compound & space group & system & functional & remark & result \\
\hline
MgBeSi$_{2}$As$_{3}$P & P1 & - & DFT-r2SCAN & - & energy of formation -0.3 eV per atom \\
TiMn$_{2}$Sb & Fm$\bar{3}$m & (110) facet, thickness t = 8.5 Å & DFT-PBEsol & doubtful & mean distance to the nearest neighbour 2.530 Å; distance between the film's outermost nuclei 6.901 Å; shortest distance between two atoms 2.507 Å \\
Hf$_{4}$Ti$_{4}$Al$_{15}$Ga & Cm & dopants far apart & DFT-HSE06 & - & density of states within about 0.4 eV of the Fermi level 0.248 states/eV per atom \\
AuAs$_{2}$F$_{12}$ & P$\bar{1}$ & - & r2SCAN+D3(BJ) & - & lattice constant a 5.185 Å; lattice constant b 5.201 Å; lattice constant c 8.370 Å \\